First-principles data

| compound | space group | method | remark | LaCsSeTe–LaCsSTe mixing energy (R3m endmembers as reference) [meV atom⁻¹] |
|---|---|---|---|---|
| La2Cs2SeSTe2 | Pm | MN15 | doubtful: it includes the strain energy of another functional's geometry | 1.539 |